Computed values

Q: What does PBEsol give for a sheet of TaSe2 (remark: doubtful)?
A: The D(E) averaged from about 0.4 eV below to about 0.4 eV above EF is 0.647 states/eV per atom.

Task: estimate the PBE+D3 result for CsRb3Na2O6 [Pmm2] (remark: doubtful: the cell and its end members may not have kept one structure).
Answer: excess enthalpy over a mechanical mixture of Pmmn CsRbO₂ and Pmmn RbNaO₂ 36.48 meV per atom

Task: estimate the optB88-vdW result for a (110) film of Cu (about 9 Å thick, with Au for the outermost Cu).
Answer: calculated bandgap energy 0.00 eV

Q: What does PBE give for neutral interstitial O in WMoSi₄ [P2₁/m, no. 11] (24-atom cell, chemical potentials of the pure elements)?
A: The ΔEf is 1.71 eV.

Task: estimate the AM05 result for a Zn-for-Ga substitution in L12 Fe₃Ga [Pm3̄m, no. 221] (doped with 25% zinc).
Answer: D(E) averaged from about 0.4 eV below to about 0.4 eV above EF 0.665 states/eV per atom, spin polarisation near the Fermi level -27.85 %, total spin magnetic moment of the cell 27.9 Bohr magnetons and maximum atom-resolved spin moment 2.358 Bohr magnetons

Q: What does PBEsol give for MgSb₂(010) surface [P2₁/m, no. 11] (4.0 Å thick layer)?
A: The D(E) averaged from about 0.2 eV below to about 0.2 eV above EF is 0.454 states/eV per atom.

Task: estimate the PBE result for HfMg(112̄0) surface [P6̄m2, no. 187] (6.1 Å thick layer).
Answer: D(E) averaged from about 0.2 eV below to about 0.2 eV above EF 1.332 states/eV per atom

Q: What does r²SCAN give for InScGa2O6 [R3]?
A: The ΘD (elastic) is 564.3 K.

Task: estimate the PET-MAD-S 1.6 (machine-learned potential) result for Ag substituting for Au (site 1 of 3) in AuCuSn2 [R3] (1 in 6).
Answer: substitutional energy 0.52 eV

Task: estimate the PBEsol result for AlTaO₄(001) surface [C2/m, no. 12] (12.3 Å thick layer).
Answer: E_vac − E_VBM 6.89 eV

Q: What does PBEsol give for neutral Se on the Sn site (next to 3 S and 3 Se) in Sn₄Se₅S₃ [Cm, no. 8] (24-atom cell, chemical potentials of the pure elements)?
A: The ΔEf is 1.73 eV.

Q: What does PBE give for a neutral vacancy on the Mn sublattice in CsCl-type MnHg (supercell of 32 atoms, under mercury-rich conditions)?
A: The ΔEf is 0.24 eV.